First-principles data

We ran HSE06 hybrid DFT on the Ba_Hf–Ta_Hf complex in m-HfO2 (charge -2, spin 1/2, about C1 symmetry, nucleus: Ba with 7 O at 2.36 to 2.59 Å, part of the defect, 3.35 Å from the atom with the most spin) (remark: the isotropic part lacks core polarization) and found that its principal ¹³⁷Ba hyperfine value (smallest in size) is -1.86 MHz, its principal ¹³⁷Ba hyperfine value (middle in size) is -3.01 MHz and its principal ¹³⁷Ba hyperfine value (largest in size) is -3.22 MHz.
We ran HSE06 hybrid DFT on B on Si's site next to Ge on Si's site in alpha-quartz SiO2 (P3221) (net spin 2 μB at charge +1 and 1 μB at charge 0, in a metastable form at charge 0) (remark: such values missed their lab check) and found that its effective vibrational energy ħΩ of the charge +1 state along the +1/0 configuration coordinate is 28 meV, its Franck–Condon shift dFC in charge state 0, from the geometry of charge state +1 is 1.35 eV, its Huang–Rhys S of the final charge state 0 after a vertical transition at the geometry of charge state +1 is 33 and its effective vibrational energy ħΩ of the charge 0 state along the +1/0 configuration coordinate is 34 meV.